Computed values

Y3MnB7 in Cmcm, No. 63
functional: r2SCAN
net moment: 0.0 μB per atom

pyrophanite (MnTiO3), (10-14) surface
functional: r2SCAN
surface energy: 0.9 J/m²

Pt3Bi4Te2 in P21, No. 4
functional: r2SCAN+rVV10
net moment: 0.0 μB per atom

Pt7Au in Fm-3m, interstitial Al
functional: r2SCAN
remark: sensitive to the k-mesh
binding energy of one added Al atom: -0.29 eV
voltage for one added Al atom: -0.10 V

CePa2O7 in R-3m, No. 166
functional: HSE06
calculated band gap: 3.1 eV

CoSc8Al7F48 in R-3, No. 148
functional: PBE0
remark: the magnetic order is undecided
largest atomic moment: 3.22 μB
magnetisation: 0.05 T

LaScAl4(0001) in R-3m, No. 166
functional: r2SCAN+rVV10
surface energy: 1.3 J/m²

α-SrAl2O4(0 0 1)
functional: HSE06, as a correction to r2SCAN+rVV10
remark: from the mean of two faces 1.4 eV apart; about 0.7 eV more on a face of like energy
ionisation energy by HSE06: 7.32 eV
electron affinity by HSE06 at the most stable face: 1.30 eV

Ca4Zr4Ge7SiO28 in P1
functional: r2SCAN
shear modulus: 53 GPa
Young's modulus: 140 GPa

SrAlSnH in P3m1, (01-11) surface
functional: r2SCAN+rVV10
remark: may be polar
surface energy: 1.0 J/m²

CdGaAsS in R3m, No. 160
functional: G₀W₀@r2SCAN
calculated band gap by G0W0: 1.65 eV

Ti2FeRu4RhB2 in P4/mbm, No. 127
functional: r2SCAN
energy of formation: -0.6 eV per atom

RbPrO2 in R-3m
functional: r2SCAN
shear modulus: 42 GPa
Young's modulus: 106 GPa

ZrMnGe in Pnma, (101) surface
functional: r2SCAN
remark: on (101), next to Mn and Zr
energy of H2O's fragments side by side in r2SCAN: -3.44 eV

Nb5V2(1 0 3) in I4/mmm, No. 139
functional: r2SCAN
surface energy: 2.3 J/m²

clinopyroxene CaZnGe2O6 in C2/c, No. 15
functional: HSE06
calculated band gap: 4.5 eV

LuSc7In24S48 in R3, No. 146
functional: r2SCANh
volume: 22 Å³ per atom

Rh5Si3 in Pbam, No. 55
functional: r2SCAN
mean energy of a set of vacancies: 1.06 eV

TiNi2Rh in P4/mmm, No. 123
functional: r2SCAN
density: 9.03 g/cm³
energy above competing phases: -14 meV/atom
cohesive energy: 5.40 eV/atom
states at Fermi level: 0.44 per eV per atom

Zr2Mn3Ir in R-3m, (02-21) surface
functional: r2SCAN
work function: 4.1 eV

CaNb2O6 in P21/c, No. 14
functional: HSE06
calculated least direct gap: 4.76 eV

DyPtBi in F-43m, No. 216, interstitial oxygen atom
functional: r2SCAN
remark: 4f moments left out
binding energy of one added O atom: 1.74 eV
volume that one added O atom takes up: 14.8 Å³
change of the cell's net moment with one O atom added: 0.00 μB

cubic GaN(1 1 0)
functional: HSE06, as a correction to r2SCAN+rVV10
ionisation energy by HSE06: 6.51 eV
electron affinity by HSE06 at the most stable face: 3.46 eV
expt.: GaN (P63mc): ionisation energy 7.5 eV (p-type; sum of electron affinity and band gap); GaN (wurtzite, P63mc): electron affinity 4.2 eV

Lu3TaO7 in C2221, (011) surface
functional: r2SCAN
ionization potential: 6.3 eV

Ba3In2Sn3 in Cmcm
functional: PBEsol
bulk modulus: 31 GPa

CrGa31Sb24As8 in Cm, No. 8
functional: r2SCAN+rVV10
bulk modulus: 59 GPa

Ba3Bi4O12 in Im-3m, (100) surface
functional: r2SCAN+rVV10
surface energy: 0.9 J/m²

CeNBr in P4/nmm, No. 129
functional: HSE06+D3
calculated least direct gap: 2.56 eV
calculated band gap with spin-orbit coupling: 2.42 eV
density: 6.79 g/cm³
energy above competing phases: -9 meV/atom

Li3PaS4 in P2/c, No. 13, substitutional zirconium on the protactinium site
functional: the study of a defect (r2SCAN, against HSE06's band edges, with one trapped carrier's self-interaction removed)
defect's formation energy in mid-gap, under the growth that favours it: 0.17 eV

BaSrGdBiO6 in P21, No. 4
functional: r2SCAN+rVV10
volume: 16 Å³ per atom

ZnInGaS4 in I-4, No. 82
functional: r2SCAN+rVV10
net moment: 0.0 μB per atom

wurtz-stannite Cu2HgSiS4
functional: r2SCAN
energy of the cheapest swap of two unlike atoms: 0.39 eV